Computed values

- F-terminated amorphous HfO$_2$ (6.7 F nm⁻²), reaction F* + Hf(MeCp)2Me(OMe) → OMe* + Hf(MeCp)2MeF (Hf(MeCp)2Me(OMe) = methoxo(methyl)bis(methylcyclopentadienyl)hafnium), 1.19 nm² surface unit cell: optB88-vdW//r2SCAN+rVV10 (remark: r2SCAN+rVV10 missed its lab check on barriers; one patch of a glass that a learned potential made; the saddle may be that of another motion; the slab has a lower form) E$_a$ from the adsorbed state 0.86 eV, E$_{TS}$ relative to the separated reactants -1.17 eV
- bare Cu(111) surface, reaction C3H7O* + H2O → iPrOH + OH* at a full inhibitor layer of isopropanol (bound by iPrOH → C3H7O* + ½ H2; 3.4 per nm²), 1.48 nm² surface unit cell: rev-vdW-DF2//r2SCAN+rVV10 (remark: r2SCAN+rVV10 missed its lab check on layers' densities and losses) E$_a$ from the adsorbed state 0.08 eV, E$_{TS}$ relative to the separated reactants -0.20 eV, energy change of reaction from isolated reactants to adsorbed products -0.27 eV, net reaction energy with reactants and products at infinite separation 0.46 eV, desorption energy of the gaseous by-product 0.73 eV
- bare TiN(100) slab, reaction C2H5S* → C2H5* + S* at a full inhibitor layer of diethyl sulfide (bound by Et2S → C2H5S* + C2H5*; 2.2 per nm²), 1.78 nm² surface unit cell: rev-vdW-DF2//r2SCAN+rVV10 (remark: r2SCAN+rVV10 missed its lab check on layers' densities and losses; the reference surface relaxed to a lower form) E$_a$ 1.70 eV
- hydroxyl-covered wurtzite ZnO(0001) (bridging OH coverage 5.6 nm⁻²), reaction C3H9OSi* + H* → C3H10OSi at a full inhibitor layer of (dimethylamino)trimethylsilane (bound by SiMe3(NMe2) + H* → SiC3H9* + C2H7N; 2.8 per nm²), 1.44 nm² surface unit cell: HSE06-D3(BJ)//r2SCAN+rVV10 (remark: r2SCAN+rVV10 missed its lab check on layers' densities and losses; the polar slab has an unscreened field; the saddle may be that of another motion) E$_a$ 1.59 eV
- clean amorphous Al$_2$O$_3$, reaction Ru(dmbd)(CO)3 → Ru(dmbd)(CO)2* + CO (Ru(dmbd)(CO)3 = tricarbonyl(2,3-dimethylbutadiene)ruthenium), 1.11 nm² surface unit cell: HSE06-D3(BJ)//r2SCAN+rVV10 (remark: r2SCAN+rVV10 missed its lab check on barriers; one patch of a glass that a learned potential made) E$_a$ from the adsorbed state 1.28 eV, E$_{TS}$ relative to the separated reactants 0.04 eV
- bare Ru(10-10) surface, reaction MoOCl4 → MoCl4* + O*, 0.92 nm² surface unit cell: rev-vdW-DF2//r2SCAN+rVV10 (remark: r2SCAN+rVV10 missed its lab check on barriers; a bond of the adsorbed molecule is much longer than in the gas; a higher saddle may lie on the way; its electronic state is in doubt; r2SCAN+rVV10's magnetism here may be an artefact) E$_a$ from the adsorbed state 0.53 eV
- bare W(110), reaction [C11H26NSi]* + Hf(NMe2)4 → NMe2* + [C11H26NSi]Hf(NMe2)3* (Hf(NMe2)4 = tetrakis(dimethylamido)hafnium) at a full inhibitor layer of (dimethylamino)dimethyl(octyl)silane (bound by SiMe2(nOct)(NMe2) → SiC11H26N* + CH3*; 1.3 per nm²), 1.48 nm² cell: optB88-vdW//r2SCAN+rVV10 (remark: not checked against measurements; from a constrained structure, not a true saddle; its electronic state is in doubt) E$_a$ from the adsorbed state 2.87 eV
- amorphous WO3 with 4.1 OH per nm² (a model of tungsten's native oxide), carrying the product of MoF6 → MoF5* + F*, reaction MoF5* + H2 → MoHF4* + HF, 1.46 nm² surface unit cell: rev-vdW-DF2//r2SCAN+rVV10 (remark: not checked against measurements; a higher saddle may lie on the way; an unconfirmed saddle; one patch of a glass that a learned potential made; the precursor's own reaction is doubtful) E$_a$ from the adsorbed state 1.64 eV, E$_{TS}$ relative to the separated reactants 1.54 eV